| compound | system | method | remark | result |
|---|---|---|---|---|
| a free-standing (0001) film of 6 cation layers cut from hexagonal (P-3m1) La2O3 | indexed on a 3.9 × 3.9 × 6.1 Å cell, 2×2 cell, bare, doped with 1 Y for La per 53 Å² cell, dopants in the outermost cation layer | r2SCAN on r2SCAN+rVV10 geometries | not checked against measurements | solution energy (taking up bixbyite Y2O3 and giving off hexagonal La2O3) 0.665 eV per Y; doping-induced change in the vacuum level difference (dopant-side surface minus opposite surface) -0.12 eV |
| polar o-phase (Pca21) HfO2 (100) film with 6 layers of metal ions and vacuum on both sides | c-polar, 1×2 surface cell (51 Å²), clean faces, 1 Y_Hf + 1 H_i, both at the outermost cation layer | one-shot HSE06 on r2SCAN+rVV10 orbitals and geometries | not checked against measurements; the doped film is only metastable | Y incorporation energy (sources: bixbyite Y2O3 and H2O, sink: monoclinic HfO2) -1.393 eV per Y |
| wurtzite GaN (0001) slab model (space group P63mc, 7 cation layers, no substrate) | 2×2 cell, 3 OH⁻ on the positive face and 3 H⁺ on the negative face, 1 Y substituting Ga per 35 Å² cell, dopants in the outermost cation layer of the positive face | r2SCAN+rVV10 | not checked against measurements | solution energy (taking up rock-salt YN and giving off wurtzite GaN) -1.553 eV per Y |
| unsupported (-111) nanosheet comprising 6 cationic layers of m-Hf0.5Zr0.5O2 (P21/c) | Hf and Zr in alternate planes, bare, doped with 1 Y for Hf and 1 interstitial H per 44 Å² cell, dopants in the second cation layer | one-shot HSE06 on r2SCAN+rVV10 orbitals and geometries | not checked against measurements | Y incorporation energy (sources: bixbyite Y2O3 and H2O, sink: monoclinic HfO2) 0.260 eV per Y |
| unsupported (-111) nanosheet comprising 6 cationic layers of m-ZrO2 (P21/c) | clean film with 2 Y on the Zr sublattice and 1 O vacancy per cell (A = 44 Å²), Y in the second-outermost cation layer | r2SCAN on r2SCAN+rVV10 geometries | not checked against measurements; includes a move of the O vacancy to the surface | solution energy with chemical potentials set by bixbyite-type Y2O3 and m-ZrO2 0.205 eV per Y; doping-induced change in the vacuum level difference (dopant-side surface minus opposite surface) -0.40 eV |